Relaxed structures from a DFT study of the etch step (*O)SiF3 + H2O(g) + H2O(g) → *OH + H2O(g) + SiF3(OH)(g) (H2O breaking the last Si-O back bond, with a second H2O as the proton's relay; once the site has reacted with 2 HF) on α-cristobalite SiO2(101) with 4.9 single silanols per nm²

They can include metastable forms, forms that only their symmetry keeps from distorting, and reference structures, such as a clean host or a free molecule. Many lattices were held, and may come from another functional. Learned potentials proposed many of the starting structures, and made any amorphous part.

A slab (3 F, 21 H, 65 O and 32 Si atoms), relaxed in r2SCAN+rVV10 with the first 40 atoms held:
121
Lattice="12.8567 0 0 -2.0524 12.6918 0 0 0 25" pbc="T T F"
H 7.08 2.814 6
H 3.353 5.987 6
H -0.375 9.16 6
H 8.755 12.333 6
H 1.73 0.184 6.474
H 10.859 3.357 6.474
H 7.132 6.53 6.474
H 3.405 9.703 6.474
O 5.86 1.102 7.332
O 2.133 4.275 7.332
O 11.262 7.448 7.332
O 7.535 10.621 7.332
Si 6.589 2.542 7.355
Si 2.862 5.715 7.355
Si -0.866 8.888 7.355
Si 8.264 12.061 7.355
Si 2.254 0.295 7.843
O 9.267 0.518 7.774
Si 11.383 3.467 7.843
O 5.539 3.691 7.774
Si 7.656 6.64 7.843
O 1.812 6.864 7.774
Si 3.929 9.813 7.843
O 10.941 10.037 7.774
O 0 2.816 7.898
O 9.129 5.989 7.898
O 5.402 9.162 7.898
O 1.675 12.335 7.898
Si 5.232 0.017 8.345
O 2.383 1.84 8.29
Si 1.505 3.19 8.345
O 11.512 5.013 8.29
Si 10.634 6.363 8.345
O 7.785 8.186 8.29
Si 6.907 9.536 8.345
O 4.058 11.358 8.29
O 7.806 2.577 8.414
O 4.078 5.75 8.414
O 0.351 8.923 8.414
O 9.481 12.096 8.414
Si 5.379 4.893 8.846
Si 10.776 11.238 8.848
Si 9.094 1.71 8.86
O 10.405 2.659 8.871
O 6.68 5.85 8.863
Si 1.651 8.065 8.854
O 2.953 9.025 8.864
O -0.774 12.191 8.865
O 1.583 3.871 9.808
O 10.629 7.072 9.803
O 7.003 10.154 9.816
O 5.277 0.615 9.851
O 5.203 4.292 10.331
O 10.548 10.667 10.337
O 8.826 1.091 10.354
O 1.478 7.498 10.358
H 5.545 12.022 10.731
O 9.262 5.426 11.244
Si 4.584 0.424 11.3
O 0.358 2.174 11.309
Si 1.018 3.643 11.298
Si 10.022 6.848 11.283
Si 6.304 10.038 11.262
O 5.269 11.299 11.316
O 1.699 11.73 11.28
O 5.5 8.654 11.42
O 11.061 0.742 11.621
O 3.644 1.693 11.623
O -0.058 4.796 11.64
O 8.982 8.012 11.716
Si 9.592 1.373 11.779
Si 5.787 4.558 11.82
Si -1.743 10.844 11.842
Si 2.003 7.702 11.88
O 9.688 2.966 12.003
O 7.253 3.901 11.987
O -0.295 10.144 11.953
O 5.903 6.139 12.11
O 3.477 7.083 12.076
O -1.547 12.401 12.243
Si 12.509 1.081 12.254
Si 8.793 4.285 12.288
O 11.244 6.84 12.341
O 2.11 9.273 12.269
O 7.506 10.154 12.342
Si 1.203 10.606 12.335
O 2.198 3.727 12.402
Si 5.013 7.459 12.409
H 4.312 12.351 12.414
O 5.712 0.393 12.486
Si -0.324 5.956 12.746
Si 3.5 2.836 12.776
O 4.788 3.805 12.842
Si 8.763 9.208 12.791
O 0.966 6.929 12.854
O 10.099 10.111 12.853
O 8.811 0.72 13.05
H 7.769 1.517 13.577
H 6.193 1.359 13.673
O 12.452 1.745 13.741
O 8.946 4.767 13.823
O 1.292 11.303 13.806
O 5.144 7.907 13.956
F 5.625 11.535 13.966
O 6.925 1.895 14.12
H 9.827 5.005 14.139
F 8.613 12.262 14.054
O 3.398 2.139 14.236
O -0.719 5.273 14.171
O 8.388 8.583 14.239
H 2.929 1.3 14.29
H 6.039 8.036 14.295
H 11.98 1.209 14.389
H -0.294 4.437 14.39
Si 7.024 12.223 14.406
H 1.441 10.726 14.559
H 8.139 9.264 14.885
H 7.134 1.54 15.012
F 7.33 10.928 15.415
O 8.718 0.658 15.578
H 8.804 0.29 16.462

A slab (3 F, 21 H, 65 O and 32 Si atoms), relaxed in r2SCAN+rVV10 with the first 40 atoms held:
121
Lattice="12.8567 0 0 -2.0524 12.6918 0 0 0 25" pbc="T T F"
H 7.08 2.814 6
H 3.353 5.987 6
H -0.375 9.16 6
H 8.755 12.333 6
H 1.73 0.184 6.474
H 10.859 3.357 6.474
H 7.132 6.53 6.474
H 3.405 9.703 6.474
O 5.86 1.102 7.332
O 2.133 4.275 7.332
O 11.262 7.448 7.332
O 7.535 10.621 7.332
Si 6.589 2.542 7.355
Si 2.862 5.715 7.355
Si -0.866 8.888 7.355
Si 8.264 12.061 7.355
Si 2.254 0.295 7.843
O 9.267 0.518 7.774
Si 11.383 3.467 7.843
O 5.539 3.691 7.774
Si 7.656 6.64 7.843
O 1.812 6.864 7.774
Si 3.929 9.813 7.843
O 10.941 10.037 7.774
O 0 2.816 7.898
O 9.129 5.989 7.898
O 5.402 9.162 7.898
O 1.675 12.335 7.898
Si 5.232 0.017 8.345
O 2.383 1.84 8.29
Si 1.505 3.19 8.345
O 11.512 5.013 8.29
Si 10.634 6.363 8.345
O 7.785 8.186 8.29
Si 6.907 9.536 8.345
O 4.058 11.358 8.29
O 7.806 2.577 8.414
O 4.078 5.75 8.414
O 0.351 8.923 8.414
O 9.481 12.096 8.414
Si 5.378 4.893 8.846
Si 10.777 11.238 8.847
Si 9.093 1.711 8.858
O 10.407 2.658 8.873
O 6.68 5.849 8.863
Si 1.652 8.065 8.855
O 2.954 9.024 8.864
O -0.774 12.192 8.866
O 5.292 0.618 9.846
O 1.579 3.858 9.814
O 10.64 7.072 9.802
O 6.994 10.159 9.816
O 5.189 4.293 10.328
O 10.548 10.669 10.337
O 8.824 1.105 10.361
O 1.479 7.504 10.361
H 5.518 11.994 10.755
O 9.276 5.407 11.22
Si 4.611 0.426 11.301
O 0.338 2.166 11.319
Si 1.018 3.628 11.305
Si 10.03 6.83 11.278
Si 6.308 10.015 11.267
O 1.731 11.724 11.273
O 5.496 8.633 11.399
O 5.287 11.283 11.371
O 11.042 0.734 11.649
O 3.638 1.679 11.603
O -0.053 4.787 11.645
O 8.98 7.981 11.715
Si 9.589 1.395 11.777
Si 5.777 4.548 11.817
Si -1.74 10.835 11.841
Si 2 7.704 11.886
O -0.283 10.156 11.944
O 9.687 2.976 12.029
O 7.25 3.908 11.954
O 5.893 6.127 12.121
O 3.471 7.081 12.086
Si 12.498 1.074 12.27
Si 8.779 4.296 12.285
O 11.243 6.824 12.344
O 2.11 9.271 12.285
O 7.508 10.1 12.347
Si 1.216 10.615 12.33
O -1.568 12.39 12.264
O 2.196 3.704 12.41
Si 5.01 7.452 12.407
O 5.724 0.436 12.486
H 4.315 12.391 12.457
Si 3.501 2.807 12.77
O 4.782 3.787 12.837
Si -0.32 5.946 12.751
Si 8.775 9.174 12.791
O 10.114 10.075 12.844
O 0.962 6.928 12.857
O 8.812 0.744 13.085
H 8.017 1.371 13.493
H 6.237 1.619 13.829
O 12.434 1.744 13.754
O 8.926 4.814 13.808
O 1.295 11.328 13.796
O 5.156 7.921 13.947
F 8.599 12.131 13.985
H 9.811 5.03 14.128
F 5.717 11.504 14.066
H 3.098 1.173 14.232
O 3.387 2.092 14.22
O 7.044 2.061 14.16
O -0.711 5.264 14.177
O 8.423 8.547 14.246
H 6.056 8.014 14.286
H 12.021 1.198 14.431
H -0.29 4.424 14.39
Si 7.094 12.161 14.544
H 1.412 10.756 14.559
H 8.226 9.21 14.924
H 7.196 1.785 15.075
O 8.908 0.688 15.624
F 7.414 10.925 15.591
H 9.015 0.39 16.532

A slab (3 F, 21 H, 65 O and 32 Si atoms), relaxed in r2SCAN+rVV10 with the first 40 atoms held:
121
Lattice="12.8567 0 0 -2.0524 12.6918 0 0 0 25" pbc="T T F"
H 7.08 2.814 6
H 3.353 5.987 6
H -0.375 9.16 6
H 8.755 12.333 6
H 1.73 0.184 6.474
H 10.859 3.357 6.474
H 7.132 6.53 6.474
H 3.405 9.703 6.474
O 5.86 1.102 7.332
O 2.133 4.275 7.332
O 11.262 7.448 7.332
O 7.535 10.621 7.332
Si 6.589 2.542 7.355
Si 2.862 5.715 7.355
Si -0.866 8.888 7.355
Si 8.264 12.061 7.355
Si 2.254 0.295 7.843
O 9.267 0.518 7.774
Si 11.383 3.467 7.843
O 5.539 3.691 7.774
Si 7.656 6.64 7.843
O 1.812 6.864 7.774
Si 3.929 9.813 7.843
O 10.941 10.037 7.774
O 0 2.816 7.898
O 9.129 5.989 7.898
O 5.402 9.162 7.898
O 1.675 12.335 7.898
Si 5.232 0.017 8.345
O 2.383 1.84 8.29
Si 1.505 3.19 8.345
O 11.512 5.013 8.29
Si 10.634 6.363 8.345
O 7.785 8.186 8.29
Si 6.907 9.536 8.345
O 4.058 11.358 8.29
O 7.806 2.577 8.414
O 4.078 5.75 8.414
O 0.351 8.923 8.414
O 9.481 12.096 8.414
Si 9.098 1.714 8.849
Si 5.381 4.894 8.847
O 10.408 2.664 8.869
O 6.68 5.851 8.863
Si 1.65 8.066 8.856
O 2.954 9.022 8.865
Si 10.775 11.238 8.852
O -0.774 12.19 8.866
O 1.561 3.84 9.823
O 10.677 7.053 9.804
O 6.968 10.154 9.825
O 5.263 0.608 9.853
O 8.84 1.107 10.336
O 5.222 4.301 10.341
O 10.536 10.686 10.35
O 1.462 7.508 10.363
H 5.586 12.07 10.912
O 9.154 5.488 11.206
Si 4.559 0.427 11.3
O 0.214 2.201 11.331
Si 0.957 3.631 11.3
Si 10.001 6.862 11.251
Si 6.259 10.018 11.269
O 1.641 11.746 11.278
O 5.409 8.651 11.366
O 5.261 11.299 11.406
O 3.61 1.704 11.589
O -0.084 4.828 11.612
O 9.017 8.087 11.599
O 10.934 0.734 11.836
Si 9.489 1.446 11.8
Si 5.743 4.585 11.849
Si 1.945 7.725 11.897
Si 11.051 10.882 11.871
O 9.67 3.047 11.961
O -0.361 10.178 12.021
O 7.211 3.957 12.115
O 5.832 6.165 12.147
O 3.409 7.095 12.131
Si 12.423 1.114 12.331
Si 8.769 4.348 12.287
O 2.043 9.295 12.284
O -1.623 12.439 12.271
O 2.129 3.69 12.416
O 11.164 6.806 12.375
Si 4.947 7.498 12.416
O 7.421 10.05 12.384
Si 1.151 10.64 12.353
H 4.283 12.401 12.423
O 5.656 0.411 12.5
Si -0.369 5.952 12.744
Si 3.452 2.818 12.763
O 4.726 3.818 12.849
Si 8.728 9.186 12.759
O 0.889 6.96 12.861
O 10.01 10.165 12.877
O 8.578 0.827 12.97
H 7.906 1.393 13.409
O 12.451 1.791 13.811
O 9.034 4.872 13.802
O 1.269 11.354 13.813
O 5.098 8.007 13.94
H 6.015 1.392 14.014
H 9.958 4.89 14.095
O 3.374 2.11 14.216
O -0.749 5.227 14.155
H 5.969 8.291 14.248
O 8.351 8.473 14.17
H 3.009 1.22 14.267
H -0.292 4.404 14.364
H 8.841 7.692 14.445
H 11.99 1.292 14.496
O 6.674 1.882 14.545
H 6.35 2.789 14.59
H 1.372 10.788 14.582
F 6.388 11.134 14.883
F 8.582 12.455 14.865
H 7.834 1.169 15.63
Si 7.267 12.147 15.703
O 8.555 0.769 16.157
F 7.788 11.393 16.98

A slab (3 F, 21 H, 65 O and 32 Si atoms), relaxed in r2SCAN+rVV10 with the first 40 atoms held:
121
Lattice="12.8567 0 0 -2.0524 12.6918 0 0 0 25" pbc="T T F"
H 7.08 2.814 6
H 3.353 5.987 6
H -0.375 9.16 6
H 8.755 12.333 6
H 1.73 0.184 6.474
H 10.859 3.357 6.474
H 7.132 6.53 6.474
H 3.405 9.703 6.474
O 5.86 1.102 7.332
O 2.133 4.275 7.332
O 11.262 7.448 7.332
O 7.535 10.621 7.332
Si 6.589 2.542 7.355
Si 2.862 5.715 7.355
Si -0.866 8.888 7.355
Si 8.264 12.061 7.355
Si 2.254 0.295 7.843
O 9.267 0.518 7.774
Si 11.383 3.467 7.843
O 5.539 3.691 7.774
Si 7.656 6.64 7.843
O 1.812 6.864 7.774
Si 3.929 9.813 7.843
O 10.941 10.037 7.774
O 0 2.816 7.898
O 9.129 5.989 7.898
O 5.402 9.162 7.898
O 1.675 12.335 7.898
Si 5.232 0.017 8.345
O 2.383 1.84 8.29
Si 1.505 3.19 8.345
O 11.512 5.013 8.29
Si 10.634 6.363 8.345
O 7.785 8.186 8.29
Si 6.907 9.536 8.345
O 4.058 11.358 8.29
O 7.806 2.577 8.414
O 4.078 5.75 8.414
O 0.351 8.923 8.414
O 9.481 12.096 8.414
Si 5.377 4.892 8.848
Si 10.777 11.238 8.85
Si 9.099 1.713 8.852
O 10.406 2.663 8.868
O 6.679 5.848 8.864
Si 1.653 8.066 8.856
O 2.955 9.024 8.862
O -0.775 12.191 8.862
O 5.266 0.628 9.841
O 1.522 3.882 9.804
O 10.661 7.045 9.807
O 6.994 10.153 9.827
O 8.873 1.084 10.345
O 5.184 4.298 10.336
O 10.547 10.674 10.343
O 1.497 7.511 10.365
H 5.634 12.074 10.85
O 1.598 11.792 11.241
Si 4.532 0.46 11.274
O 0.192 2.267 11.321
Si 0.915 3.711 11.289
O 9.108 5.581 11.306
Si 10.006 6.92 11.271
O 5.42 8.66 11.349
Si 6.273 10.026 11.261
O 5.296 11.33 11.377
O 3.617 1.751 11.571
O -0.114 4.911 11.621
O 9.049 8.185 11.576
Si 9.514 1.489 11.797
Si 5.719 4.546 11.845
O 10.96 0.794 11.931
O 9.662 3.095 11.877
Si 1.963 7.781 11.898
Si 11.081 10.922 11.852
O 7.193 3.917 12.041
O -0.351 10.197 12.04
O 5.829 6.137 12.136
O 3.428 7.158 12.18
O 2.076 9.36 12.225
O -1.559 12.491 12.161
Si 12.483 1.153 12.345
Si 8.731 4.357 12.276
H 4.281 12.388 12.253
O 2.123 3.778 12.362
O 11.171 6.883 12.382
Si 4.983 7.489 12.39
O 7.397 10.073 12.419
Si 1.162 10.687 12.355
O 5.656 0.38 12.454
Si 3.394 2.855 12.742
Si -0.356 6.034 12.779
Si 8.754 9.258 12.753
O 4.708 3.796 12.86
O 0.908 7.034 12.861
O 10 10.276 12.875
O 8.533 0.929 12.954
O 9.03 4.836 13.805
O -0.206 1.685 13.864
O 5.288 8.016 13.909
O 1.353 11.269 13.851
H 6.276 0.542 14.034
H 1.159 12.196 14.033
O 3.118 2.063 14.134
O -0.57 5.37 14.236
H 6.209 7.912 14.192
O 8.399 8.518 14.164
H 11.831 1.802 14.369
H 11.41 4.997 14.389
H 2.237 2.174 14.512
H 8.737 4.208 14.483
H 9.051 7.917 14.537
Si 8.543 1.186 14.579
F 10.027 1.969 14.607
H 5.064 9.743 14.688
O 6.911 0.361 14.769
H 4.928 12.046 14.89
F 7.815 2.545 15.054
O 5.293 10.559 15.168
H 6.251 10.54 15.276
F 9.097 0.043 15.558

A slab (3 F, 21 H, 65 O and 32 Si atoms), relaxed in r2SCAN+rVV10 with the first 40 atoms held:
121
Lattice="12.8567 0 0 -2.0524 12.6918 0 0 0 25" pbc="T T F"
H 7.08 2.814 6
H 3.353 5.987 6
H -0.375 9.16 6
H 8.755 12.333 6
H 1.73 0.184 6.474
H 10.859 3.357 6.474
H 7.132 6.53 6.474
H 3.405 9.703 6.474
O 5.86 1.102 7.332
O 2.133 4.275 7.332
O 11.262 7.448 7.332
O 7.535 10.621 7.332
Si 6.589 2.542 7.355
Si 2.862 5.715 7.355
Si -0.866 8.888 7.355
Si 8.264 12.061 7.355
Si 2.254 0.295 7.843
O 9.267 0.518 7.774
Si 11.383 3.467 7.843
O 5.539 3.691 7.774
Si 7.656 6.64 7.843
O 1.812 6.864 7.774
Si 3.929 9.813 7.843
O 10.941 10.037 7.774
O 0 2.816 7.898
O 9.129 5.989 7.898
O 5.402 9.162 7.898
O 1.675 12.335 7.898
Si 5.232 0.017 8.345
O 2.383 1.84 8.29
Si 1.505 3.19 8.345
O 11.512 5.013 8.29
Si 10.634 6.363 8.345
O 7.785 8.186 8.29
Si 6.907 9.536 8.345
O 4.058 11.358 8.29
O 7.806 2.577 8.414
O 4.078 5.75 8.414
O 0.351 8.923 8.414
O 9.481 12.096 8.414
Si 9.103 1.714 8.843
Si 5.377 4.891 8.85
Si 1.648 8.067 8.848
Si 10.782 11.239 8.846
O 10.405 2.671 8.864
O 6.68 5.848 8.869
O 2.957 9.016 8.867
O -0.772 12.194 8.864
O 5.284 0.657 9.829
O 1.544 3.893 9.796
O 10.632 7.001 9.832
O 6.919 10.135 9.842
O 8.918 1.076 10.321
O 5.199 4.287 10.341
O 1.425 7.504 10.343
O 10.604 10.656 10.339
Si 4.642 0.464 11.294
O 0.271 2.206 11.276
Si 0.96 3.664 11.278
Si 10.053 6.857 11.33
Si 6.348 9.941 11.342
O 9.159 5.512 11.414
O 1.932 11.697 11.394
O 3.541 1.627 11.538
O 5.712 8.455 11.485
O -0.103 4.816 11.651
O 9.111 8.112 11.702
O 5.17 10.979 11.699
Si 9.605 1.401 11.75
Si 2.028 7.667 11.835
Si -1.62 10.889 11.812
O 11.056 0.714 11.873
O 9.733 3.003 11.914
Si 5.755 4.412 11.856
O 3.503 6.999 11.869
O -0.17 10.198 11.93
H 5.397 11.905 11.861
O 7.238 3.765 11.989
O -1.427 12.459 12.14
Si 12.571 1.091 12.301
O 2.178 3.736 12.341
Si 8.768 4.237 12.31
O 5.846 5.955 12.314
O 2.189 9.21 12.284
H 6.337 1.418 12.427
O 11.275 6.837 12.384
Si 4.999 7.328 12.376
O 7.593 10.14 12.363
Si 1.337 10.575 12.402
O 5.799 0.614 12.451
Si 3.387 2.733 12.722
O 4.775 3.567 12.831
Si -0.28 5.96 12.793
Si 8.895 9.291 12.791
O 8.622 0.752 12.869
O 1.043 6.888 12.851
O 10.214 10.219 12.871
O -0.146 1.64 13.821
O 8.986 4.641 13.871
O 4.977 7.865 13.924
O 1.431 11.093 13.933
H 4.54 12.485 13.968
O 3.068 1.992 14.131
H 1.221 12.013 14.129
H 11.883 1.731 14.319
O -0.491 5.333 14.269
O 8.529 8.742 14.281
H 2.141 2.018 14.406
H 11.494 4.958 14.439
Si 8.701 0.826 14.519
F 10.047 1.842 14.536
H 8.821 3.933 14.508
H 4.703 7.239 14.6
H 5.543 9.31 14.68
O 5.226 12.385 14.657
H 9.212 8.295 14.788
H 5.484 11.378 14.821
F 7.79 2.004 15.127
H 6.895 9.944 15.065
O 5.939 10.058 15.172
F 7.448 12.434 15.384

A slab (3 F, 21 H, 65 O and 32 Si atoms), relaxed in r2SCAN+rVV10 with the first 40 atoms held:
121
Lattice="12.8567 0 0 -2.0524 12.6918 0 0 0 25" pbc="T T F"
H 7.08 2.814 6
H 3.353 5.987 6
H -0.375 9.16 6
H 8.755 12.333 6
H 1.73 0.184 6.474
H 10.859 3.357 6.474
H 7.132 6.53 6.474
H 3.405 9.703 6.474
O 5.86 1.102 7.332
O 2.133 4.275 7.332
O 11.262 7.448 7.332
O 7.535 10.621 7.332
Si 6.589 2.542 7.355
Si 2.862 5.715 7.355
Si -0.866 8.888 7.355
Si 8.264 12.061 7.355
Si 2.254 0.295 7.843
O 9.267 0.518 7.774
Si 11.383 3.467 7.843
O 5.539 3.691 7.774
Si 7.656 6.64 7.843
O 1.812 6.864 7.774
Si 3.929 9.813 7.843
O 10.941 10.037 7.774
O 0 2.816 7.898
O 9.129 5.989 7.898
O 5.402 9.162 7.898
O 1.675 12.335 7.898
Si 5.232 0.017 8.345
O 2.383 1.84 8.29
Si 1.505 3.19 8.345
O 11.512 5.013 8.29
Si 10.634 6.363 8.345
O 7.785 8.186 8.29
Si 6.907 9.536 8.345
O 4.058 11.358 8.29
O 7.806 2.577 8.414
O 4.078 5.75 8.414
O 0.351 8.923 8.414
O 9.481 12.096 8.414
Si 5.377 4.893 8.842
Si 1.649 8.068 8.846
Si 10.78 11.24 8.847
Si 9.103 1.712 8.855
O 10.405 2.671 8.864
O 6.678 5.849 8.868
O 2.958 9.016 8.867
O -0.77 12.191 8.865
O 5.281 0.663 9.826
O 1.55 3.856 9.816
O 10.661 7.004 9.829
O 6.919 10.128 9.846
O 8.922 1.097 10.346
O 5.171 4.287 10.325
O 1.421 7.503 10.338
O 10.578 10.673 10.343
O 0.162 2.169 11.225
Si 4.587 0.435 11.259
Si 0.909 3.6 11.272
O 9.124 5.49 11.311
Si 10.041 6.821 11.307
Si 6.33 9.933 11.339
O 1.862 11.67 11.303
O 3.48 1.6 11.494
O 5.642 8.468 11.46
O -0.118 4.785 11.636
O 9.102 8.079 11.674
O 5.184 11.013 11.687
Si 9.53 1.421 11.818
Si 5.73 4.424 11.833
Si 1.99 7.671 11.841
Si -1.677 10.888 11.83
O 3.46 6.995 11.913
O -0.224 10.201 11.942
H 5.465 11.918 11.88
O 10.969 0.721 12.014
O 9.694 3.018 11.983
O 7.205 3.774 11.966
O -1.506 12.454 12.197
Si 12.503 1.102 12.333
Si 8.725 4.276 12.293
O 5.819 5.966 12.293
O 2.149 9.218 12.28
O 2.081 3.6 12.397
O 11.225 6.757 12.405
Si 4.968 7.335 12.374
O 7.562 10.083 12.38
Si 1.292 10.582 12.364
O 5.68 0.56 12.467
H 6.275 1.322 12.467
Si 3.379 2.691 12.692
O 4.721 3.591 12.793
Si -0.298 5.916 12.791
O 0.983 6.901 12.836
Si 8.869 9.23 12.785
O 8.488 0.782 12.889
O 10.167 10.186 12.873
O -0.254 1.736 13.821
O 8.905 4.791 13.818
O 4.99 7.871 13.923
O 1.426 11.163 13.871
H 4.391 12.165 13.858
H 1.098 12.052 14.044
O 3.139 1.923 14.115
H 0.616 1.853 14.219
O -0.414 5.273 14.268
O 8.527 8.634 14.26
H 11.789 4.579 14.399
Si 8.25 0.94 14.527
H 8.925 4.056 14.453
H 4.75 7.234 14.603
H 9.126 7.99 14.648
O 5.068 12.189 14.558
H 3.878 1.931 14.733
F 9.249 2.254 14.718
H 5.696 9.231 14.722
F 6.949 1.841 14.841
H 5.479 11.256 14.78
H 7.008 9.911 15.147
O 6.047 9.993 15.227
F 9.133 0.08 15.548

A slab (3 F, 21 H, 65 O and 32 Si atoms), relaxed in r2SCAN+rVV10 with the first 40 atoms held:
121
Lattice="12.8567 0 0 -2.0524 12.6918 0 0 0 25" pbc="T T F"
H 7.08 2.814 6
H 3.353 5.987 6
H -0.375 9.16 6
H 8.755 12.333 6
H 1.73 0.184 6.474
H 10.859 3.357 6.474
H 7.132 6.53 6.474
H 3.405 9.703 6.474
O 5.86 1.102 7.332
O 2.133 4.275 7.332
O 11.262 7.448 7.332
O 7.535 10.621 7.332
Si 6.589 2.542 7.355
Si 2.862 5.715 7.355
Si -0.866 8.888 7.355
Si 8.264 12.061 7.355
Si 2.254 0.295 7.843
O 9.267 0.518 7.774
Si 11.383 3.467 7.843
O 5.539 3.691 7.774
Si 7.656 6.64 7.843
O 1.812 6.864 7.774
Si 3.929 9.813 7.843
O 10.941 10.037 7.774
O 0 2.816 7.898
O 9.129 5.989 7.898
O 5.402 9.162 7.898
O 1.675 12.335 7.898
Si 5.232 0.017 8.345
O 2.383 1.84 8.29
Si 1.505 3.19 8.345
O 11.512 5.013 8.29
Si 10.634 6.363 8.345
O 7.785 8.186 8.29
Si 6.907 9.536 8.345
O 4.058 11.358 8.29
O 7.806 2.577 8.414
O 4.078 5.75 8.414
O 0.351 8.923 8.414
O 9.481 12.096 8.414
Si 5.381 4.895 8.846
Si 9.101 1.718 8.85
O 10.409 2.663 8.867
O 6.68 5.85 8.855
Si 1.65 8.067 8.856
O 2.954 9.023 8.859
Si 10.778 11.235 8.853
O -0.777 12.193 8.862
O 5.251 0.642 9.843
O 10.665 7.071 9.795
O 7.046 10.113 9.832
O 1.5 3.785 9.852
O 8.851 1.094 10.337
O 5.209 4.312 10.334
O 10.56 10.666 10.347
O 1.468 7.518 10.362
H 5.867 12.236 10.672
O 5.411 11.508 11.144
O 9.059 5.629 11.241
Si 9.957 6.963 11.235
Si 6.268 10.119 11.239
Si 4.592 0.51 11.314
Si 0.839 3.679 11.322
O 1.547 11.933 11.325
O -0.128 2.38 11.397
O 5.249 8.896 11.402
O 9.02 8.241 11.537
O -0.043 5.005 11.606
O 3.883 1.869 11.751
Si 5.642 4.773 11.83
Si 9.237 1.562 11.878
O 9.495 3.158 11.876
O 5.775 6.38 11.916
Si 1.909 7.874 11.887
Si 11.003 10.992 11.872
H 4.443 12.174 11.904
O 2.004 9.465 12.12
O -1.79 12.588 12.105
O 10.674 0.867 12.202
O 7.091 4.174 12.188
O 3.355 7.254 12.214
O -0.407 10.37 12.166
Si 8.66 4.475 12.304
O 5.835 0.151 12.354
Si 12.236 1.213 12.399
O 11.106 6.905 12.371
Si 4.903 7.652 12.402
O 7.369 10.141 12.414
Si 1.13 10.794 12.422
O 1.984 3.566 12.453
Si -0.387 6.117 12.734
Si 8.703 9.281 12.739
O 4.499 4.22 12.823
O 8.114 1.109 12.88
Si 3.451 2.989 12.855
O 0.828 7.168 12.867
O 9.935 10.316 12.884
F 6.136 2.222 13.771
O 9.029 4.923 13.826
Si 6.754 0.697 13.877
O 5.191 8.036 13.938
O 1.281 11.333 13.925
O 12.388 1.642 13.973
H 9.97 4.96 14.055
O 8.338 8.505 14.118
F 5.295 11.869 14.072
O -0.761 5.407 14.156
H 6.092 8.259 14.206
H 0.423 1.626 14.343
O 3.24 2.332 14.315
H 2.083 11.774 14.256
H 8.867 7.75 14.393
H 7.728 12.258 14.459
H -0.091 4.87 14.589
H 3.983 1.816 14.664
F 5.382 0.285 14.784
H 10.763 0.68 14.874
O 9.995 0.171 15.183
H 8.636 0.876 15.377
O 7.67 1.22 15.402
H 7.681 2.184 15.463

A slab (3 F, 21 H, 65 O and 32 Si atoms), relaxed in r2SCAN+rVV10 with the first 40 atoms held:
121
Lattice="12.8567 0 0 -2.0524 12.6918 0 0 0 25" pbc="T T F"
H 7.08 2.814 6
H 3.353 5.987 6
H -0.375 9.16 6
H 8.755 12.333 6
H 1.73 0.184 6.474
H 10.859 3.357 6.474
H 7.132 6.53 6.474
H 3.405 9.703 6.474
O 5.86 1.102 7.332
O 2.133 4.275 7.332
O 11.262 7.448 7.332
O 7.535 10.621 7.332
Si 6.589 2.542 7.355
Si 2.862 5.715 7.355
Si -0.866 8.888 7.355
Si 8.264 12.061 7.355
Si 2.254 0.295 7.843
O 9.267 0.518 7.774
Si 11.383 3.467 7.843
O 5.539 3.691 7.774
Si 7.656 6.64 7.843
O 1.812 6.864 7.774
Si 3.929 9.813 7.843
O 10.941 10.037 7.774
O 0 2.816 7.898
O 9.129 5.989 7.898
O 5.402 9.162 7.898
O 1.675 12.335 7.898
Si 5.232 0.017 8.345
O 2.383 1.84 8.29
Si 1.505 3.19 8.345
O 11.512 5.013 8.29
Si 10.634 6.363 8.345
O 7.785 8.186 8.29
Si 6.907 9.536 8.345
O 4.058 11.358 8.29
O 7.806 2.577 8.414
O 4.078 5.75 8.414
O 0.351 8.923 8.414
O 9.481 12.096 8.414
Si 5.377 4.892 8.844
Si 9.098 1.716 8.853
O 10.409 2.665 8.868
O 6.681 5.845 8.867
Si 1.653 8.065 8.851
O 2.956 9.021 8.865
Si 10.779 11.238 8.86
O -0.773 12.192 8.866
O 5.23 0.666 9.818
O 1.575 3.83 9.825
O 10.717 7.015 9.817
O 6.895 10.189 9.825
O 5.172 4.288 10.33
O 1.489 7.47 10.344
O 8.854 1.159 10.357
O 10.577 10.688 10.368
Si 4.561 0.352 11.247
O 9.222 5.423 11.23
O 5.683 8.341 11.242
O 1.756 11.618 11.187
O 0.279 2.13 11.312
Si 1 3.575 11.308
Si 10.09 6.787 11.281
Si 6.297 9.849 11.282
O 9.098 8.011 11.613
O 3.535 1.518 11.668
O -0.052 4.744 11.661
O 5.14 10.914 11.68
Si 9.514 1.419 11.808
Si 5.77 4.407 11.825
O 10.956 0.703 11.853
O 7.258 3.783 11.924
Si 2.011 7.668 11.865
Si 11.099 10.858 11.897
H 4.528 12.585 12.011
O 9.723 2.997 12.126
O 3.497 7.052 12.063
O -0.297 10.193 12.056
O 2.123 9.232 12.247
O 5.789 0.378 12.329
Si 12.449 1.094 12.342
Si 8.76 4.29 12.275
O 5.864 5.946 12.298
Si 5.054 7.338 12.348
Si 1.241 10.585 12.34
O -1.612 12.411 12.328
O 2.199 3.626 12.401
O 11.253 6.733 12.399
O 7.48 9.95 12.381
H 4.745 10.75 12.573
Si 3.455 2.684 12.795
O 4.818 3.564 12.825
Si -0.278 5.882 12.798
O 0.983 6.899 12.838
Si 8.799 9.104 12.766
O 10.062 10.104 12.887
O 8.53 0.829 12.957
H 6.186 1.005 13.644
O 12.457 1.822 13.797
O 8.858 4.951 13.756
O 5.23 8.007 13.836
O 1.419 11.277 13.797
H 6.149 8.055 14.149
O -0.494 5.206 14.249
O 8.41 8.356 14.162
O 4.153 10.573 14.209
H 2.298 11.108 14.185
O 3.355 2.047 14.276
H -0.346 4.256 14.312
H 4.396 9.631 14.306
H 2.915 1.196 14.376
H 11.796 1.486 14.422
H 8.888 7.547 14.379
O 6.619 1.361 14.492
H 8.945 4.346 14.502
Si 8.504 1.006 14.58
H 6.351 2.285 14.579
H 4.755 11.068 14.786
F 10.106 0.776 14.864
F 8.546 2.476 15.254
F 6.012 12.379 15.38
